Computed values

As1 In3 Se2 Te1 in Cm, no. 8; r2SCAN+rVV10; mean Bader atomic volume of indium: 22.6 Å^3; mean Bader atomic volume of arsenic: 32.1 Å^3; mean Bader atomic volume of tellurium: 41.8 Å^3; mean Bader atomic volume of selenium: 37.7 Å^3
SrZn(SeO4)2 in R-3; HSE06 hybrid DFT; calculated electronic band gap: 5.3 eV
Ag1 Pd2 Pt3 in P-3m1, no. 164; r2SCAN meta-GGA; interband imaginary permittivity ε″ at 0.5 eV: 128; interband imaginary permittivity ε″ at 0.75 eV: 72; interband imaginary permittivity ε″ at 1 eV: 40; interband imaginary permittivity ε″ at 1.25 eV: 31; interband imaginary permittivity ε″ at 1.5 eV: 27; interband imaginary permittivity ε″ at 2 eV: 17
Bi2 Ca3 Te6 in R-3m, no. 166; r2SCAN+rVV10; shear modulus μ: 21.4 GPa; tensile modulus: 53.1 GPa; Poisson ratio: 0.24; ρ: 5.88 g cm⁻³; hydrostatic bulk modulus: 33.0 GPa; universal anisotropy factor A$_{U}$: 1.1
C$_{13}$H$_{13}$N$_{3}$O$_{6}$ in P-1, no. 2; r2SCAN+rVV10 shifted to the HSE06 gap; direct optical absorption onset E$_{onset}$ at 1 μm⁻¹: 3.95 eV; calculated absorption edge offset above E$_{g}$: 0.07 eV; direct optical absorption onset E$_{onset}$ at 10 μm⁻¹: 4.45 eV; absorption coefficient at 589 nm from direct transitions: 0.00 per μm; photovoltaic efficiency limit of a 0.5 μm film from direct optical transitions: 0.0 %
Cu2 Ge1 Ni1 O4 in P2/m, no. 10; r2SCAN+U; principal EFG component V$_{zz}$ at the Ni site: 3.05 ×10²¹ V/m²; asymmetry parameter η of the Ni EFG tensor: 0.08; absolute value of the nuclear quadrupole coupling constant of nickel: 11.9 MHz; highest zero-field quadrupole resonance frequency of the Ni nuclei: 5.97 MHz; principal EFG component V$_{zz}$ at the Ge site: -8.62 ×10²¹ V/m²; asymmetry parameter η of the Ge EFG tensor: 0.54
O12 P3 V2 in P-1, no. 2; r2SCAN+U; shear modulus μ: 46.0 GPa; tensile modulus: 111 GPa; Poisson ratio: 0.20; ρ: 2.99 g cm⁻³; hydrostatic bulk modulus: 60.7 GPa; universal anisotropy factor A$_{U}$: 0.96
Ag2 F6 Ru1 in P4$_{2}$/mnm, no. 136; HSE06 hybrid DFT; calculated smallest direct band-gap energy E$_{g}$,dir: 2.28 eV
Al1 Ir1 Ta1 in I4mm, no. 107; r2SCAN meta-GGA; principal EFG component V$_{zz}$ at the Ta site: 12.4 ×10²¹ V/m²; asymmetry parameter η of the Ta EFG tensor: 0.00; absolute value of the nuclear quadrupole coupling constant of tantalum: 952 MHz; highest zero-field quadrupole resonance frequency of the Ta nuclei: 204 MHz; principal EFG component V$_{zz}$ at the Al site: -1.16 ×10²¹ V/m²; asymmetry parameter η of the Al EFG tensor: 0.00
CuPtO4 in P21/c; r2SCAN+U; bare plasma frequency ω$_{pl}$: 1.58 eV; rms band velocity at the Fermi level: 2.29 ×10⁵ m/s; ρ$_{0}$ × λ: 46.6 ×10⁻¹⁶ Ω m²; minimum plasma frequency: 1.46 eV; Drude plasma energy (maximum over directions): 1.65 eV; figure of merit ρλ along the optimal transport axis: 43.6 ×10⁻¹⁶ Ω m²
Ir3 La2 Pd1 Sb4 in P-4m2, no. 115; r2SCAN meta-GGA; real part of the dielectric function at 633 nm: 2.4; absorptive part ε$_{2}$ of the complex permittivity for 633 nm light: 11
Sc2IrSn in P4/mmm; r2SCAN meta-GGA; resistivity × MFP, worst axis: 18.5 ×10⁻¹⁶ Ω m²
Ca1 Nb4 Se8 in C2/m, no. 12; HSE06 hybrid DFT; calculated electronic band gap: 0.2 eV
Tl3Y3NpS8 in R-3m; r2SCAN+rVV10; volume per atom: 27 A^3/atom
La2 S5 Ti1 in Pnma, no. 62; r2SCAN meta-GGA; stiffness coefficient c$_{11}$: 132 GPa; stiffness coefficient c$_{12}$: 66.5 GPa; stiffness coefficient c$_{13}$: 55.6 GPa; stiffness coefficient c$_{22}$: 158 GPa; stiffness coefficient c$_{23}$: 67.8 GPa; stiffness coefficient c$_{33}$: 125 GPa
Ba2Au6ZnBi in C2/m; r2SCAN meta-GGA; interband imaginary permittivity ε″ at 3 eV: 7.5; interband imaginary permittivity ε″ at 5 eV: 5.2
Ba6 Br2 H1 N3 in P-3m1, no. 164; r2SCAN+rVV10; stiffness coefficient c$_{11}$: 68.2 GPa; stiffness coefficient c$_{12}$: 28.3 GPa; stiffness coefficient c$_{13}$: 26.6 GPa; stiffness coefficient c$_{33}$: 70.1 GPa; stiffness coefficient c$_{44}$: 23.3 GPa; stiffness coefficient c$_{14}$: -8.1 GPa
Mg1 P1 Ru1 in P-62m, no. 189; r2SCAN meta-GGA; unscreened intraband plasma energy: 3.05 eV; minimum unscreened ħω_p over polarizations: 1.83 eV; lowest bulk plasmon energy: 19.96 eV; solar absorptance α$_{s}$ (opaque): 48 %; T$_{vis}$ of a 10 nm film: 28 %; spectral extent of optical hyperbolicity: 0.19 eV
C$_{3}$H$_{5}$N$_{9}$O$_{4}$ in P2$_{1}$/m, no. 11; r2SCAN+rVV10 shifted to the HSE06 gap; index of refraction for b-polarized light (589 nm): 1.50; index of refraction at 589 nm along a principal axis tilted 26° from a: 2.05; RI at 589 nm (45° from the c axis): 2.67
Ga5 Rh1 Zr1 in P4/mmm, no. 123; r2SCAN meta-GGA; compression modulus: 119 GPa
SrPdPt2O6 in Cmmm; r2SCAN meta-GGA; m$_{e}$* along c: 1.9 m_0; electron effective mass along the a axis: 2.2 m_0; m$_{e}$* along b: 3.5 m_0
Ag1 Al2 Au2 in P4/mbm, no. 127; r2SCAN meta-GGA; average Bader charge of Ag: 0.01 e; average Bader charge of Au: -1.88 e; average Bader charge of Al: 1.87 e
Co1 Ga2 Hf6 in P-62m, no. 189; r2SCAN meta-GGA; bare plasma frequency ω$_{pl}$: 3.71 eV; rms band velocity at the Fermi level: 3.00 ×10⁵ m/s; ρ$_{0}$ × λ: 12.4 ×10⁻¹⁶ Ω m²; minimum plasma frequency: 2.18 eV; Drude plasma energy (maximum over directions): 5.64 eV; figure of merit ρλ along the optimal transport axis: 6.21 ×10⁻¹⁶ Ω m²
Ni2 Sn1 Ti2 in Cmmm, no. 65; r2SCAN meta-GGA; number of electrons in occupied 5p states per Sn atom: 3.1; E$_{F}$-referenced center of mass of the occupied Sn 5p partial DOS: -3.41 eV